crystal & functional & remark & result \\
\hline
R-3c LaCuO3(10-14) on Fd-3m Ge(110) & r²SCAN+rVV10 & this method failed a lab check: work of separation & work of separation 2.98 J m-2 \\
P63/mmc NiAs(10-10) on P42/mnm RuO2(100) & r²SCAN+rVV10 & - & work of separation 1.31 J m-2; minimum interfacial distance 1.76 Å; work function of the film minus that of the substrate -0.687 eV \\
Al(111) on top of HfO$_2$(011) (Pbca) & r²SCAN+rVV10 & this method failed a lab check: work of separation & work of separation 1.16 J m-2 \\
BeO(10$\bar{1}$0) on top of TaBO$_4$(110) & r²SCAN+rVV10 & - & work of separation 0.490 J m-2; minimum interfacial distance 1.83 Å; interface dipole (ID) 1.45 eV \\
CuGaS$_2$(110) on top of CuAlS$_2$(110) & r²SCAN+rVV10 & - & work of separation 1.49 J m-2; minimum interfacial distance 2.26 Å; interface dipole (ID) -0.0677 eV \\
Ag(111) on top of Zr$_3$GeO$_8$(101) & r²SCAN+rVV10 & this method failed a lab check: work of separation & work of separation 0.940 J m-2 \\
BeSiN$_2$(100) on top of TiO$_2$(100) (P4$_2$/mnm) & r²SCAN+rVV10 & - & work of separation 2.43 J m-2; minimum interfacial distance 1.65 Å; interface dipole (ID) -0.477 eV \\
IrAs$_3$(110) on top of CaB$_2$O$_4$(001) & r²SCAN+rVV10 & - & work of separation 0.545 J m-2; minimum interfacial distance 2.09 Å; interface dipole (ID) 1.11 eV \\
TiSe$_2$(0001) on top of BaBiO$_3$(001) & r²SCAN+rVV10 & this method failed a lab check: work of separation & work of separation 0.440 J m-2 \\
SrHBr(001) on top of rhombohedral InSe(0001) & r²SCAN+rVV10 & - & work of separation 0.174 J m-2; minimum interfacial distance 3.55 Å; interface dipole (ID) -0.153 eV \\
LiO(10$\bar{1}$0) on top of ZnSe(110) & r²SCAN+rVV10 & - & work of separation 0.176 J m-2; minimum interfacial distance 2.66 Å; interface dipole (ID) -0.338 eV \\
Mo(110) on top of Hf$_5$Si$_3$(10$\bar{1}$0) & r²SCAN+rVV10 & - & work of separation 5.26 J m-2; minimum interfacial distance 2.46 Å; work function of the film minus that of the substrate 0.153 eV \\
InGaAs$_2$(100) [zincblende (110)] on top of CuInS$_2$(101) & r²SCAN+rVV10 & - & work of separation 0.890 J m-2; minimum interfacial distance 2.55 Å; interface dipole (ID) -0.628 eV \\
hexagonal GaN(11$\bar{2}$0) on top of AlGaAs$_2$(112) [zincblende (110)] & r²SCAN+rVV10 & - & work of separation 1.31 J m-2; minimum interfacial distance 1.90 Å; interface dipole (ID) -0.0966 eV \\
ZnSiN$_2$(010) on top of RbCl(100) & r²SCAN+rVV10 & - & work of separation 0.386 J m-2; minimum interfacial distance 2.23 Å; interface dipole (ID) 1.56 eV \\
LaGa$_2$(10$\bar{1}$2) on top of TiN(100) & r²SCAN+rVV10 & - & work of separation 1.58 J m-2; minimum interfacial distance 2.02 Å; work function of the film minus that of the substrate 1.36 eV \\
NbAs(101) on top of YInO$_3$(11$\bar{2}$0) & r²SCAN+rVV10 & this method failed a lab check: work of separation & work of separation 1.80 J m-2 \\
Os(0001)/CaF$_2$(110) (fluorite structure) stack & r²SCAN+rVV10 & this method failed a lab check: a work of adhesion's change between two substrates & work of separation 0.560 J m-2; work of adhesion (capped at twice the metal surface energy) 0.559 J m-2; contact angle (CA) 148 ° \\
Im-3m Na(111) on Cmce Ga(001) & r²SCAN+rVV10 & - & work of separation 1.11 J m-2; minimum interfacial distance 2.77 Å; work function of the film minus that of the substrate -1.55 eV \\
PaN(100) on top of Al(100) & r²SCAN+rVV10 & - & work of separation 2.14 J m-2; minimum interfacial distance 1.99 Å; work function of the film minus that of the substrate -1.66 eV \\
Ta$_6$S(10$\bar{1}$) on top of Si(110) & r²SCAN+rVV10 & this method failed a lab check: work of separation & work of separation 3.27 J m-2 \\
DyNiSb(110) on top of CuGaSe$_2$(110) & r²SCAN+rVV10 & - & work of separation 1.34 J m-2; minimum interfacial distance 2.27 Å; interface dipole (ID) -1.15 eV \\
film of Zr(0001) [P6_3/mmc] on BaSnF6(01-12) [R-3] & r²SCAN+rVV10 & this method failed a lab check: work of separation & work of separation 3.02 J m-2 \\
C2/m Ga2O3(100) on Pnnm FeSe2(101) & r²SCAN+rVV10 & - & work of separation 0.442 J m-2; minimum interfacial distance 2.91 Å; interface dipole (ID) 0.516 eV \\
SrMg$_2$Sb$_2$(10$\bar{1}$1) on top of Ca$_4$P$_2$O(001) & r²SCAN+rVV10 & - & work of separation 1.07 J m-2; minimum interfacial distance 2.56 Å; interface dipole (ID) 0.659 eV \\
P63/mmc Lu(0001) on P63/mmc WS2(0001), fit 2 & r²SCAN+rVV10 & this method failed a lab check: work of separation & work of separation 1.55 J m-2 \\
P63/mmc Dy(0001) on P63/mmc Er(0001) & r²SCAN+rVV10 & - & work of separation 2.63 J m-2; minimum interfacial distance 3.48 Å; work function of the film minus that of the substrate 0.000539 eV \\
SrMg$_2$Sb$_2$(0001) on top of TiO$_2$(101) (P4$_2$/mnm), coincidence cell 3 & r²SCAN+rVV10 & - & work of separation 0.918 J m-2; minimum interfacial distance 2.00 Å; interface dipole (ID) -0.630 eV \\
NaInSe$_2$(10$\bar{1}$4) on top of Zn$_2$SnO$_4$(010) [spinel (110)] & r²SCAN+rVV10 & - & work of separation 1.41 J m-2; minimum interfacial distance 2.16 Å; interface dipole (ID) -0.660 eV \\
Pb(110) on top of Te(10$\bar{1}$0) & r²SCAN+rVV10 & this method failed a lab check: work of separation & work of separation 0.611 J m-2 \\
Fm-3m Pt(100) on Fm-3m InTe(100) & r²SCAN+rVV10 & - & work of separation 2.45 J m-2; minimum interfacial distance 2.58 Å; work function of the film minus that of the substrate 1.45 eV \\
W(110)/Al-terminated Ti$_3$AlC$_2$(0001) (312 MAX structure) stack & r²SCAN+rVV10 & - & work of separation 4.32 J m-2; work of adhesion (capped at twice the metal surface energy) 4.32 J m-2; contact angle (CA) 84.0 °; interfacial spacing d 2.20 Å \\